Computed values

crystal	system	method	remark	result
the reaction Mo(CH2CHCH2)Cp(CO)2* → Mo(cyclo[CCHCHCHCH])(CH2CHCH2)(CO)2* + H* on Mo(110) precovered with 4.6 H per nm²	1.75 nm² cell	harmonic transition-state theory on rev-vdW-DF2	this method missed its lab check on clean surfaces' barriers; a bond is so stretched that an adsorbate may be little more than its pieces; an adsorbed state may be short-lived; the barrier may be far too high, as the path may not begin at the reactant's lowest pose; may be too fast, as any rise to the separated fragments isn't counted	lg(k_fwd/s⁻¹) at 200 °C 2.6; lg(k_fwd/s⁻¹) at 300 °C 4.3; lg(k_fwd/s⁻¹) at 400 °C 5.5
the reaction Ru(CH2CHCHCH2)(PhEt)* → Ru(CH2CHCHCH2)* + PhEt* on Ru(0001) precovered with 7.5 NH per nm²	1.59 nm² cell, PhEt: ethylbenzene	harmonic transition-state theory on rev-vdW-DF2	this method missed its lab check on clean surfaces' barriers; the saddle is mainly another motion than the bond's breaking; may be too fast, as any rise to the separated fragments isn't counted	lg(k_fwd/s⁻¹) at 200 °C 9.0; lg(k_fwd/s⁻¹) at 300 °C 9.8; lg(k_fwd/s⁻¹) at 400 °C 10.3; log10 γ (reaction probability per gas-phase collision with the surface, no blocking by the layer, 300 °C) -0.3